compound & space group & functional & result \\
\hline
Ta3O4N & C2/m & r2SCAN & cell volume per atom 12.2 Å³ per atom \\
VPt2Al3 & P4/mmm & r2SCAN & ΔE_f -0.75 eV/atom \\
SrLa2Re4O12 & Pm & HSE06 & ΔE_f -2.17 eV/atom \\
CuZrO3 & P2_1/c & r2SCAN & magnetic moment 0.00 Bohr magnetons per atom \\